First-principles data

| Formula | Symmetry | Case | Method | Minimum C-Ru distance [angstrom] |
|---|---|---|---|---|
| Ru | P63/mmc, hexagonal | Mg_Ru + C_i defect complex, 96-site supercell, 4.51 Å apart, sharing 1 host neighbour, C beside 6 Ru | r2SCAN | 1.95 |